Calculated properties

Task: estimate the r²SCAN ΔSCF result for a random atom in low-density a-InGaZnO4 model with ρ = 4.75 g·cm⁻³ (defect-free) (remark: not checked against measurements; a learned potential made the glass).
Answer: core-level Ga 2p binding-energy shift (relative to its element's mean in the defect-free film, mean over 16 sites) -0.18 eV, core-level Ga 2p binding-energy shift (relative to its element's mean in the defect-free film, lowest of 16 sites) -0.65 eV, core-level Ga 2p binding-energy shift (relative to its element's mean in the defect-free film, highest of 16 sites) 0.31 eV, scatter (1σ) of the core-level Ga 2p binding-energy shift (over 16 sites) 0.26 eV, core-level In 3d binding-energy shift (relative to its element's mean in the defect-free film, mean over 16 sites) -0.10 eV and core-level In 3d binding-energy shift (relative to its element's mean in the defect-free film, lowest of 16 sites) -0.51 eV